Computed values

Compound, Space group, Case, Method, Result
Al7InP4As4, Pm, "Te_P defect (site 2 of 4), 1 of 16 replaced", HSE06 hybrid DFT, calculated largest energy gap near the Fermi level 2.190 eV; calculated HOMO-LUMO gap 0.000 eV
Zr2N, P-3m1, "(10-10)-oriented surface, 11.3 Å slab", v2-sregTM, calculated band gap Eg 0.00 eV
TaHf2Te6, C2/m, "sheet, layer number N = 1", r2SCAN+D3(BJ), DOS within ~0.2 eV of EF 0.409 states/eV per atom
Ag2Mg5Ca, Immm, "(100)-oriented surface, 9.0 Å slab", DFT (PBEsol), electron work function 3.26 eV